With GGA-PBE, we obtain for triclinic HfTaW2O8 in P-1 (remark: doubtful: it includes the strain energy of another functional's geometry) a HfW3O8–HfTa3O8 mixing energy (C2/m endmembers as reference) of 1.872 meV atom⁻¹.